We ran HSE06 ΔSCF on r2SCAN+rVV10 geometries on an O atom (in F4HMoO; bonded to H and Mo, and to Ga of the surface) of the adsorbed product of the step O-MoF5* + H2O → O-MoF4(OH)* + HF (earlier: MoF6 binds at O-H and loses F as HF) on am-InGaZnO4 with a surface OH concentration of 6.9 per nm² (surface coverage 0.86 nm⁻²) (remark: its lab check passed, but had no case like this; one small patch, and a learned potential made the glass; the surface is metastable, as it has a lower form; the product may have lower forms) and found that its O 1s core-level binding energy (CLBE, from the surface's pre-adsorption vacuum level, aligned to one measured peak) is 537.52 eV and its O 1s binding energy shift relative to the substrate peak is 2.99 eV.
We ran r2SCAN ΔSCF on r2SCAN+rVV10 geometries on a surface O atom (bonded to H and Si, and to Si of the adsorbate; donating an H bond to O; level with the adsorbate-free surface's top heavy atom) beside intact adsorbed SiF2 on Si(100)-(2×1) with one OH and one H coadsorbed on each dimer in a non-alternating arrangement along the row (surface coverage 0.85 nm⁻²) (remark: its lab check passed, but had no case like this; the surface is metastable, as it has a lower form; at best metastable, as a reacted form is lower) and found that its O 1s core-level binding energy (CLBE, from the surface's pre-adsorption vacuum level, aligned to one measured peak) is 537.70 eV.
We ran HSE06 ΔSCF on r2SCAN+rVV10 geometries on an O atom (bonded to H and C, and to Zn of the surface; accepting an H bond from O, donating an H bond to O) of intact adsorbed acetylacetone (enol) on hydroxylated wurtzite ZnO(0001), with 5.6 bridging OH per nm² (coverage 0.92 per nm²) (remark: the slab has an unscreened polarization field; the slab's own field lowers the top's lines by roughly 0.2 eV against the substrate's; at best metastable, as a reacted form is lower; a bond of the surface opens) and found that its O 1s core-level binding energy (CLBE, from the surface's pre-adsorption vacuum level, aligned to one measured peak) is 535.50 eV and its O 1s binding energy shift relative to the substrate peak is 2.39 eV.
We ran RPBE ΔSCF on r2SCAN+rVV10 geometries on an O atom (bonded to C; O-C 1.14 Å; one of 3 alike) of intact adsorbed Mo(CO)6 on bare Pt(111) slab (surface coverage 0.94 nm⁻²) (remark: its lab check passed, but had no case like this; at best metastable, as a reacted form is lower; a charge-transfer final state, so the main line may lie higher) and found that its EB(O 1s) (EF = 0, calibrated to one experimental line) is 532.30 eV.
We ran r2SCAN ΔSCF on r2SCAN+rVV10 geometries on a surface O atom (bonded to H and 2 La; accepting an H bond from O; 0.2 Å above the adsorbate-free surface's top heavy atom) beside intact adsorbed HCOOH on hydroxylated (0001) slab of hexagonal La2O3 (OH coverage: 10.0 nm⁻²) (surface coverage 0.83 nm⁻²) (remark: its lab check passed, but had no case like this; one of several forms of this termination; the surface is metastable, as it has a lower form; at best metastable, as a reacted form is lower; a bond of the surface opens; a little less sure, as it converged slowly) and found that its O 1s core-level binding energy (CLBE, from the surface's pre-adsorption vacuum level, aligned to one measured peak) is 534.57 eV.
We ran PBEsol ΔSCF on r2SCAN+rVV10 geometries on an O atom (in CoHO2; bonded to O and Co; accepting an H bond from O) of the adsorbed product of the step O-Co(C5H5)* + H2O2 → O-Co(OOH)* + CpH (earlier: CoCp2 binds at O-H and loses Cp as CpH) on α-cristobalite SiO2(101) surface with 4.9 single silanol groups per nm² (surface coverage 0.61 nm⁻²) (remark: its lab check passed, but had no case like this; the product may have lower forms) and found that its O 1s core-level binding energy (CLBE, from the surface's pre-adsorption vacuum level, aligned to one measured peak) is 537.93 eV and its O 1s binding energy shift relative to the substrate peak is -0.01 eV.
We ran PBEsol ΔSCF on r2SCAN+rVV10 geometries on a surface O atom (bonded to Ta, and to Ti of the adsorbate; 1.0 Å below the adsorbate-free surface's top heavy atom) beside the adsorbed product of the step O-H* + O-Ti(NMe2)3* → (O)2Ti(NMe2)2* + HNMe2 (earlier: Ti(NMe2)4 binds at O-H and loses NMe2 as HNMe2) on am-Ta2O5 with a surface OH concentration of 4.7 per nm² (surface coverage 0.79 nm⁻²) (remark: its lab check passed, but had no case like this; one small patch, and a learned potential made the glass; the surface is metastable, as it has a lower form; the product may have lower forms) and found that its O 1s core-level binding energy (CLBE, from the surface's pre-adsorption vacuum level, aligned to one measured peak) is 534.57 eV and its O 1s binding energy shift relative to the substrate peak is -0.77 eV.
We ran r2SCAN ΔSCF on r2SCAN+rVV10 geometries on a surface O atom (bonded to 2 Ti, and to Al of the adsorbate; level with the adsorbate-free surface's top heavy atom) beside intact adsorbed AlMe2Cl on clean anatase-TiO2(101) slab (surface coverage 0.86 nm⁻²) (remark: its lab check passed, but had no case like this) and found that its O 1s core-level binding energy (CLBE, from the surface's pre-adsorption vacuum level, aligned to one measured peak) is 536.05 eV, its O 1s binding energy shift relative to the substrate peak is 0.47 eV, its ΔBE_initial(O 1s) vs. substrate peak is 0.02 eV and its final-state contribution to the O 1s core-level shift relative to the substrate peak is 0.45 eV.
When a surface O atom (bonded to H and 2 Zr; donating an H bond to S; 0.1 Å above the adsorbate-free surface's top heavy atom) beside reacted BuSH (split into C4H9S (on Zr) and H (on O)) on bare monoclinic ZrO2(-111) (coverage 0.75 per nm²) is calculated with PBEsol ΔSCF on r2SCAN+rVV10 geometries (remark: its lab check passed, but had no case like this; other products may be lower), the O 1s core-level binding energy (CLBE, from the surface's pre-adsorption vacuum level, aligned to one measured peak) is 536.47 eV and the O 1s binding energy shift relative to the substrate peak is 1.13 eV.
When an O atom (bonded to 2 Si of the surface) of adsorbed atomic O on Si0.5Ge0.5(100) slab with one Si-bound OH and one Ge-bound H per dimer, alternating between the two sides of the row (surface coverage 0.82 nm⁻²) is calculated with r2SCAN ΔSCF on r2SCAN+rVV10 geometries (remark: one random arrangement of the alloy; a bond of the surface opens), the O 1s core-level binding energy (CLBE, from the surface's pre-adsorption vacuum level, aligned to one measured peak) is 535.61 eV.
We ran HSE06 ΔSCF on r2SCAN+rVV10 geometries on an O atom (in C2H3O2; bonded to C, and to Si of the surface; one of 2 alike) of reacted acetic acid (split into C2H3O2 (on Si) and H (on N)) on bare β-Si3N4(10-10) (coverage 0.76 per nm²) (remark: its lab check passed, but had no case like this; other products may be lower; less sure, as electrons probably drifted into a level that the hole pulls down) and found that its O 1s core-level binding energy (CLBE, from the surface's pre-adsorption vacuum level, aligned to one measured peak) is 540.41 eV.
We ran PBEsol ΔSCF on r2SCAN geometries on an O atom (bonded to 3 Al at 1.73 to 1.82 Å; 2.6 Å from the defect's centre; 3.7 Å into the amorphous Al2O3 from the electrode's outer plane) at N on O's site (2.1 Å into the amorphous Al2O3 from the electrode's outer plane) in a stack of TiN(001)/amorphous Al2O3/TiN(001) (remark: atoms' shifts narrowly missed their lab check; one small model of the interface; the stack has a lower, rebuilt form; the oxide's binding energies are probably too high) and found that its O 1s core-electron binding energy (CEBE) from the Fermi level, with one-line calibration to experiment is 532.24 eV.